reaction Si2H6* → 2 SiH3* on Rh(111) precovered with 1.3 hfac per nm², 1.57 nm² cell, hfac: hexafluoroacetylacetonate by RPBE//rev-vdW-DF2 (remark: it may split as it lands; the path may rise further; only an estimate, as no saddle converged; further bonds break past the saddle; the reactant is unbound in this method, so this means little) → forward activation barrier from the adsorbed reactant 0.43 eV